DFT results

AlGaPSb in Pm
functional: PBEsol+D3(BJ)
mixing enthalpy with respect to Pmn21 Ga2PSb and Pmn21 Al2PSb: 2.662 meV/atom

Al3GaP2Sb2 in Pm
functional: HSE06
remark: doubtful: it includes the strain energy of another functional's geometry
mixing enthalpy with respect to Pmn21 Ga2PSb and Pmn21 Al2PSb: 15.15 meV/atom